Calculated properties

Q: What does DFT-PBEsol give for Al4PAs2Sb (space group R3m) (+1% uniaxial strain along [0001], other dimensions held)?
A: The average nearest-neighbor distance is 2.464 Å, the smallest first-neighbour distance of antimony is 2.584 Å and the longest Sb–X distance (X = first-shell neighbor) is 2.670 Å.

Task: estimate the DFT (LDA) result for GaIn$_2$ScO$_6$ (space group R3, #146) (-2.4% uniaxial deformation along [11$\bar{2}$0], cell otherwise fixed).
Answer: average nearest-neighbor distance 1.993 Å, smallest first-neighbour distance of indium 2.068 Å and longest In–X distance (X = first-shell neighbor) 2.255 Å

Q: What does DFT (r2SCAN) give for ordered Sn$_{0.1}$Si$_{0.4}$Ge$_{0.5}$ (space group I$\bar{4}$, #82) (+1% uniaxial deformation along [001], cell otherwise fixed)?
A: The average nearest-neighbor distance is 2.430 Å, the smallest first-neighbour distance of silicon is 2.406 Å and the longest Si–X distance (X = first-shell neighbor) is 2.430 Å.

Q: What does DFT-PBEsol give for an isolated sheet of VMoS$_4$ (+1.6% in-plane uniaxial strain perpendicular to the shortest lattice vector, other dimensions fixed)?
A: The average nearest-neighbor distance is 2.350 Å, the geometric thickness (center to center of the outermost atoms) is 3.030 Å, the smallest first-neighbour distance of molybdenum is 2.386 Å and the longest Mo–X distance (X = first-shell neighbor) is 2.391 Å.

Task: estimate the DFT-PBE result for monoclinic aluminum niobate (space group C2/m, #12) (biaxially strained by -4.5% in the (001) plane, cell otherwise fixed).
Answer: average nearest-neighbor distance 1.811 Å, smallest first-neighbour distance of aluminum 1.775 Å and longest Al–X distance (X = first-shell neighbor) 2.017 Å

Task: estimate the DFT-PBEsol result for Li$_3$Na$_3$Cl$_4$I$_2$ (space group P2/m, #10) (biaxially strained by +3% in the (100) plane, cell otherwise fixed).
Answer: average nearest-neighbor distance 2.742 Å, smallest first-neighbour distance of chlorine 2.601 Å and longest Cl–X distance (X = first-shell neighbor) 2.895 Å

Q: What does DFT-PBE give for Al$_2$NiCo (space group P4/mmm, #123) (applied [100]–[001] shear of +4.5%)?
A: The average nearest-neighbor distance is 2.448 Å, the smallest first-neighbour distance of aluminum is 2.443 Å and the longest Al–X distance (X = first-shell neighbor) is 2.898 Å.

Q: What does DFT-PBE give for CuLaAsCl (space group R3m, #160) (at the lattice parameters of LaCuPCl)?
A: The average nearest-neighbor distance is 2.347 Å and the mean radius of the first coordination shell around the arsenic site is 2.214 Å.